Formula & Symmetry & System & Method & Remark & Result \\
\hline
IrPd & #166 & (10$\bar{1}$1) surface, film thickness 7.1 Å & r2SCAN+SOC & doubtful: it includes the strain energy of another functional's geometry & surface energy γ 2.09 J/m2 \\
VTa$_{3}$O$_{10}$ & #38 & neutral missing Ta atom (Va$_{\mathrm{Ta}}$) (site 3 of 3), 28-atom supercell & r2SCANh & - & calculated energy of the lowest unoccupied state relative to the highest occupied state 0.000 eV \\
Al$_{2}$Ru$_{4}$NbTi & #166 & Zn replacing Al (ZnAl), 1/8 substitution & DFT-r2SCAN & - & energy of substitution 1.89 eV \\
SnBiSbTe4 & R-3m & - & rVV10 & - & formation energy from the elements -0.21 eV per atom \\
aluminum oxide & - & (100) thin film, approximately 12 Å thick, with In on the outermost Al sites & DFT-PBEsol & - & calculated lowest direct bandgap 3.005 eV \\
Sn$_{3}$GeS$_{8}$ & #10 & - & r2SCAN+D3(BJ) & - & a 8.580 Å; lattice parameter b 3.597 Å; lattice parameter c 8.629 Å; mass density 4.278 g cm⁻³; mean NN distance 2.500 Å; angle between the a and c axes of the conventional cell 92.80 deg \\
barium ditelluride & #140 & neutral missing Te atom (VTe), Ba-rich limit, 24-atom supercell & DFT-PBEsol & - & E$_{form}$ -1.07 eV \\
Fe$_{4}$Sr$_{2}$P$_{3}$Br$_{3}$ & #38 & - & PET-OMat-S (machine-learned potential) & - & θ$_{D}$^el 203.4 K \\